r2SCAN meta-GGA predicts that BaSr2Cu (11-20) (R-3m) (thickness t = 6.5 Å) has a work function of 2.51 eV. HSE06 hybrid DFT gives Sb substituting for Pb (next to 4 S and 2 Te) in Pb2STe (P-1) (1 in 16) a calculated widest gap near the Fermi level of 0.944 eV and a calculated gap between filled and empty levels of 0.000 eV. r2SCAN meta-GGA gives neutral S_i in CaLa5S8 (I-4) (cell size N_atoms = 28) a density of states within about 0.4 eV of the Fermi level of 0.030 states/eV per atom. GGA-PBEsol predicts that the (11-20) surface of RuRh2Co (R-3m) (6.6 Å film) has a net moment of 0.53 μB/atom. HSE06 hybrid DFT gives BaSb2B2O7 (R32) a volume of 13.8 Å³/atom. vdW-DF-cx predicts that neutral V_Rb in Rb2Cd2OSe2 (C2/m) (cell size N_atoms = 28) has a calculated widest gap near the Fermi level of 1.626 eV and a calculated gap between filled and empty levels of 0.000 eV. MACE-MPA-0 (machine-learned potential) gives Zr4TiN5 (I4/m) an energy of formation of -1.71 eV/atom. GGA-PBEsol predicts that Zr_La in MgLaPd2Ga (I-4m2) (substituted fraction x = 1/5) has a density of states within about 0.4 eV of the Fermi level of 0.573 states/eV per atom. GGA-PBEsol predicts that the (100) surface of PtAg3 (I4/mmm) (8.1 Å film) has a surface energy of 1.36 J/m2. r2SCAN+D3(BJ)-ATM gives Al2NP (1 1 0) (Pmc21) (thickness t = 15.1 Å) an electron affinity of 3.55 eV. SevenNet-l3i5 (machine-learned potential) predicts that neutral In_Ga in Hf4InGa (P4/mcc) (24-atom simulation cell, with respect to the elemental phases) has a defect formation energy of 1.37 eV. r2SCAN+D3(BJ)+SOC gives Ti4TaRu (0 1 0) (C2/m) (thickness t = 6.7 Å) (remark: doubtful: it includes the strain energy of another functional's geometry) a surface energy of 2.68 J/m2.